formula, system, method, remark, result
CH3CH2I adsorbed on the Mo(110) surface, -, rev-vdW-DF2, this method missed its lab check on binding energies, "ΔG_ads (harmonic approximation, 200 °C, 10 Pa) -0.21 eV; ΔG_ads (harmonic approximation, 300 °C, 10 Pa) 0.04 eV; ΔG_ads (harmonic approximation, 400 °C, 10 Pa) 0.27 eV"
H2O adsorbed on Al-terminated Al3Ta(110), -, detailed balance with unit sticking on optB88-vdW//rev-vdW-DF2, the same calculation in rev-vdW-DF2 missed its lab check on binding energies, lg(k_des/s⁻¹) at T = 200 °C 9.9; lg(k_des/s⁻¹) at T = 300 °C 10.7; lg(k_des/s⁻¹) at T = 400 °C 11.3
amorphous Si3N4 surface with 4.3 NH2 nm⁻² and 4.3 NH nm⁻², "reaction N-H* + Hf(MeCp)2Me(OMe) → N-Hf(MeCp)2Me* + MeOH (Hf(MeCp)2Me(OMe) = methoxo(methyl)bis(methylcyclopentadienyl)hafnium) at a full inhibitor layer of acetylacetone (enol) (bound by Hacac + NH2* → C5H7O2* + NH3; 3.4 per nm²), less one molecule per cell,, in-plane cell area 1.16 nm²", r²SCAN+rVV10, not checked against measurements; its edge-sharing tetrahedra may be unusually reactive; one patch of a glass that a learned potential made; the slab has a lower form, ΔEr for non-interacting reactants going to non-interacting products 1.67 eV
amorphous indium-gallium oxide (1:1 In:Ga), "O atom (bonded to 1 In and 2 Ga at 1.86 to 2.15 Å), sample 3, generated by quenching, no defect introduced", HSE06 on r²SCAN geometries, such values missed their lab check; a learned potential made the glass, ¹⁷O C_Q 5.04 MHz
reaction MoO2Br2(g) + 5 SiH3N(CH3)2(g) → MoSi2(s) + 5 CH3NCH2(g) + SiBr2(g) + 2 SiO(g) + 10 H2(g), -, optB88-vdW//rev-vdW-DF2, "this method missed its lab check, putting depositions too far uphill", "E_elec(products) − E_elec(reactants) 9.14 eV; ΔG_rxn (200 °C, each gas at 1 bar) 0.64 eV; ΔG_rxn (300 °C, each gas at 1 bar) -0.86 eV; ΔG_rxn (400 °C, each gas at 1 bar) -2.38 eV"
"2L α-In2Se3 (AbBcA/BaCcB, tetrahedral sides outward)", "under 2 GPa of vertical compressive stress, atomic planes lettered upward, capitals mark anions", rev-vdW-DF2 with spin-orbit coupling, "not checked against measurements; a layer's own planes slip at some shifts, so it may keep its form only by symmetry", "valence band edge vs. the vacuum level above the top surface (at 0.42 of the way along Γ→K) -5.029 eV; layer-resolved VBM weight (layer 1, numbered bottom to top) 51 %; layer-resolved VBM weight (layer 2, numbered bottom to top) 49 %; Γ-valley conduction band edge Ec relative to the vacuum level on the upper side -4.735 eV; layer 1 character of the conduction-band minimum (bottom layer = 1) 48 %; layer 2 character of the conduction-band minimum (bottom layer = 1) 52 %"
isolated HfO2(111) slab of 5 cation planes built from the cubic P-43m phase, with 1 adsorbed HF per face in a 44 Å² surface unit cell, r²SCAN on r²SCAN+rVV10 geometries, "not checked against measurements; the film left that phase as it relaxed, and what it became depends on the search; sensitive to the arrangement of H", magnitude of the vacuum-level step across the film 0.00 eV
an adlayer of atomic F on Al/Co-terminated CoAl(110), 0.91 nm² cell, rev-vdW-DF2, not checked against measurements; the surface itself rearranges; at best metastable in rev-vdW-DF2, "average formation energy per adsorbate with respect to F2 gas, 15.4 adsorbates/nm² -3.56 eV"